1. a-InGaZnO₄ (cooling rate 3 K/ps), interstitial H (charge -1; with two electrons trapped on metals): r2SCAN (remark: not checked against measurements; a learned potential made the glass; without the cell's charged background, about 0.2 eV higher per unit of positive charge; with the core hole its sign may differ; some sites may ionize in a larger cell; some sites aren't minima in HSE06; most sites include a lasting rearrangement of the glass; most sites are probably less stable than at charge +1) initial-state O 1s binding-energy shift (averaged over the O other than a hydroxyl's within 4 Å of the defect, relative to the same atoms without it, mean over 33 sites) -0.03 eV, initial-state O 1s binding-energy shift (averaged over the O other than a hydroxyl's within 4 Å of the defect, relative to the same atoms without it, lowest of 33 sites) -0.32 eV, initial-state O 1s binding-energy shift (averaged over the O other than a hydroxyl's within 4 Å of the defect, relative to the same atoms without it, highest of 33 sites) 0.28 eV
2. amorphous ternary oxide containing indium and gallium in a mole ratio of 1 to 5, O atom (bonded to 2 In and 1 Ga; 2.92 Å from the defect) at an O vacancy (charge 0; the missing O was bonded to 2 In and 2 Ga; nearest metals Ga at 1.0 Å, Ga at 2.2 Å, In at 2.2 Å, In at 2.8 Å and Ga at 3.2 Å): r2SCAN (remark: not checked against measurements; a learned potential made the glass; with the core hole its sign may differ) initial-state O 1s binding-energy shift (relative to its element's mean in the defect-free film) -0.61 eV, initial-state O 1s binding-energy shift (relative to the same atom without the defect) 0.03 eV
3. amorphous Ga2O3, O atom (neighbours Ga at 1.82 Å (which has 4 O), Ga at 1.84 Å (5 O), Ga at 2.34 Å (4 O); 2.8 Å from the defect) at an O vacancy (charge 0; the missing O was bonded to 3 Ga; nearest metals Ga at 1.7 Å, Ga at 1.7 Å, Ga at 2.1 Å, Ga at 3.1 Å and Ga at 3.2 Å): r2SCAN (remark: not checked against measurements; a learned potential made the glass; with the core hole its sign may differ) initial-state O 1s binding-energy shift (relative to its element's mean in the defect-free film) -0.52 eV, initial-state O 1s binding-energy shift (relative to the same atom without the defect) -0.47 eV
4. amorphous In-Ga-Zn-O (In:Ga:Zn = 1:2:1), O atom (bonded to 3 In and 1 Zn; 3.31 Å from the defect) at an O vacancy holding one H (charge +1; as H on metal; the missing O was bonded to 1 In and 2 Zn; nearest metals Zn at 1.9 Å, In at 1.9 Å, Zn at 1.9 Å, Ga at 3.5 Å and Ga at 3.7 Å): r2SCAN (remark: not checked against measurements; a learned potential made the glass; includes a lasting rearrangement of the glass; without the cell's charged background, about 0.2 eV higher per unit of positive charge; with the core hole its sign may differ) initial-state O 1s binding-energy shift (relative to its element's mean in the defect-free film) -0.02 eV, initial-state O 1s binding-energy shift (relative to the same atom without the defect) -0.31 eV
5. amorphous Ga-Zn oxide (Ga:Zn = 1:5), O atom (bonded to 4 Zn; 3.09 Å from the defect) at interstitial H (charge -1; as a hydroxyl; nearest metals Zn at 2.4 Å, Zn at 2.6 Å, Zn at 2.7 Å, Zn at 2.7 Å and Zn at 2.7 Å): r2SCAN (remark: not checked against measurements; a learned potential made the glass; metals trap two of the electrons, and in HSE06 such forms are almost never as stable as charge +1; includes a lasting rearrangement of the glass; without the cell's charged background, about 0.2 eV higher per unit of positive charge; with the core hole its sign may differ) initial-state O 1s binding-energy shift (relative to its element's mean in the defect-free film) -0.10 eV, initial-state O 1s binding-energy shift (relative to the same atom without the defect) -0.28 eV
6. amorphous ternary oxide containing indium and zinc in a mole ratio of 5 to 1, O atom (bonded to 3 In; 2.98 Å from the defect) at an O vacancy holding one H (charge +1; as H on metal; the missing O was bonded to 2 In and 2 Zn; nearest metals Zn at 1.9 Å, In at 2.2 Å, In at 2.3 Å, Zn at 2.7 Å and In at 3.8 Å): r2SCAN (remark: not checked against measurements; a learned potential made the glass; without the cell's charged background, about 0.2 eV higher per unit of positive charge; with the core hole its sign may differ) initial-state O 1s binding-energy shift (relative to its element's mean in the defect-free film) -0.40 eV, initial-state O 1s binding-energy shift (relative to the same atom without the defect) 0.09 eV
7. amorphous ternary oxide containing indium and zinc in a mole ratio of 1 to 2, O atom (bonded to 3 In and 1 Zn; 3.53 Å from the defect) at interstitial H (charge -1; as H on metal; nearest metals Zn at 1.6 Å, In at 2.2 Å, Zn at 2.4 Å, In at 3.1 Å and Zn at 3.1 Å): r2SCAN (remark: not checked against measurements; a learned potential made the glass; usually not the lowest form at this charge; without the cell's charged background, about 0.2 eV higher per unit of positive charge; with the core hole its sign may differ) initial-state O 1s binding-energy shift (relative to its element's mean in the defect-free film) 0.42 eV, initial-state O 1s binding-energy shift (relative to the same atom without the defect) -0.05 eV
8. amorphous In-Zn oxide (In:Zn = 1:3), O atom (bonded to 3 In and 2 Zn; 3.21 Å from the defect) at an O vacancy holding one H (charge +1; as H on metal; the missing O was bonded to 1 In and 3 Zn; nearest metals Zn at 1.7 Å, Zn at 2.2 Å, In at 2.2 Å, Zn at 2.5 Å and Zn at 3.2 Å): r2SCAN (remark: not checked against measurements; a learned potential made the glass; without the cell's charged background, about 0.2 eV higher per unit of positive charge; with the core hole its sign may differ) initial-state O 1s binding-energy shift (relative to its element's mean in the defect-free film) 0.17 eV, initial-state O 1s binding-energy shift (relative to the same atom without the defect) 0.01 eV
9. amorphous In-Ga-Zn-O (In:Ga:Zn = 2:1:3), O atom (bonded to 2 In, 1 Ga and 1 Zn; to 2 In and 1 Ga without the defect; 3.72 Å from the defect) at interstitial H (charge -1; as a hydroxyl; nearest metals Zn at 2.5 Å, Ga at 2.7 Å, Zn at 2.7 Å, In at 2.9 Å and In at 2.9 Å): r2SCAN (remark: not checked against measurements; a learned potential made the glass; it may ionize in a larger cell; metals trap two of the electrons, and in HSE06 such forms are almost never as stable as charge +1; includes a lasting rearrangement of the glass; without the cell's charged background, about 0.2 eV higher per unit of positive charge; with the core hole its sign may differ) initial-state O 1s binding-energy shift (relative to its element's mean in the defect-free film) -1.02 eV, initial-state O 1s binding-energy shift (relative to the same atom without the defect) -0.28 eV
10. amorphous In-Ga-Zn oxide (In:Ga:Zn = 1:1:4), O atom (bonded to 1 Ga and 2 Zn; 3.08 Å from the defect) at an O vacancy (charge 0; the missing O was bonded to 4 Zn; nearest metals Zn at 1.6 Å, Zn at 1.7 Å, Zn at 1.8 Å, Zn at 1.8 Å and Ga at 3.5 Å): r2SCAN (remark: not checked against measurements; a learned potential made the glass; with the core hole its sign may differ) initial-state O 1s binding-energy shift (relative to its element's mean in the defect-free film) 0.02 eV, initial-state O 1s binding-energy shift (relative to the same atom without the defect) 0.07 eV
11. amorphous In-Ga-Zn oxide (In:Ga:Zn = 3:1:1), O atom (bonded to 2 In and 2 Ga; 3.09 Å from the defect) at an O vacancy holding one H (charge +1; as H on metal; the missing O was bonded to 3 In; nearest metals In at 2.0 Å, In at 2.1 Å, In at 2.3 Å, Zn at 2.8 Å and Ga at 3.3 Å): r2SCAN (remark: not checked against measurements; a learned potential made the glass; includes a lasting rearrangement of the glass; without the cell's charged background, about 0.2 eV higher per unit of positive charge; with the core hole its sign may differ) initial-state O 1s binding-energy shift (relative to its element's mean in the defect-free film) 0.19 eV, initial-state O 1s binding-energy shift (relative to the same atom without the defect) -0.15 eV
12. amorphous form of In₂O₃, O atom (bonded to 3 In; 2.70 Å from the defect) at an O vacancy holding one H (charge +1; as H on metal; the missing O was bonded to 4 In; nearest metals In at 2.2 Å, In at 2.3 Å, In at 2.3 Å, In at 2.6 Å and In at 3.9 Å): r2SCAN (remark: not checked against measurements; a learned potential made the glass; without the cell's charged background, about 0.2 eV higher per unit of positive charge; with the core hole its sign may differ) initial-state O 1s binding-energy shift (relative to its element's mean in the defect-free film) -0.06 eV, initial-state O 1s binding-energy shift (relative to the same atom without the defect) 0.22 eV